Q: What does r2SCAN+D3(BJ)-ATM give for InGaAl2Sb2As2 (Cm) (remark: doubtful)?
A: The mean electronic dielectric constant ε_∞ is 11.32 and the directionally averaged long-wavelength refractive index is 3.365.

Q: What does r2SCAN meta-GGA give for LiPr₂Se₃H (Immm)?
A: The E_form is -1.72 eV per atom.

Task: estimate the r2SCAN+D3(BJ)-ATM result for Sc₂N (P6₃mc) ((112̄0) biaxial strain, ε = +2.4%).
Answer: calculated energy band gap 0.00 eV

Task: estimate the HSE06 hybrid DFT result for Hf₆PtAl₂ (P6̄2m) ((112̄0) biaxial strain, ε = -3%).
Answer: calculated energy band gap 0.00 eV